[RPBE] F diffusion along the fcc-Rh (001) Σ5 twist grain boundary (remark: the same calculation in r2SCAN missed its lab check): E_seg relative to the most stable bulk Rh site (negative = bound) = -1.25 eV
[RPBE] Zn diffusion along the coincidence interface of Rh(111) with O-terminated α-quartz SiO2(0001), matched at 13:4 surface cells, rotated by 13.9°, SiO2 strained by -1.5% and -1.5% (remark: the same calculation in r2SCAN missed its lab check; an idealized interface): E_seg relative to the most stable bulk Rh site (negative = bound) = -0.94 eV